First-principles data

Formula	Case	Theory	Remark	²⁷Al principal hyperfine constant Aii (smallest in magnitude) [MHz]	Aluminum-27 A-tensor principal value ranked second by magnitude [MHz]	Largest-magnitude principal value of the ²⁷Al hyperfine tensor [MHz]
alpha-Al2O3	Hf–Hf complex (Hf_Al–Hf_Al), charge 0, spin 1, about Ci symmetry, nucleus: Al with 6 O at 1.83 to 1.99 Å, 2.9 Å from the atom with the most spin, mean of 2 alike	HSE06	the ground state is unsure; the isotropic part lacks core polarization	3.85	4.06	5.06
w-AlN	B–Sc complex (B_Al–Sc_Al), charge -1, spin 1/2, about C1 symmetry, nucleus: Al with 4 N at 1.88 to 1.90 Å, 5.31 Å from the atom with the most spin	HSE06	the isotropic part lacks core polarization	51.2	51.3	57.6
baddeleyite-type HfO2	Al–W complex (Al_Hf–W_Hf), charge -1, spin 1, about C1 symmetry, nucleus: Al with 6 O at 1.85 to 2.12 Å, part of the defect, 3.35 Å from the atom with the most spin	HSE06	the isotropic part lacks core polarization	17.6	17.6	20.4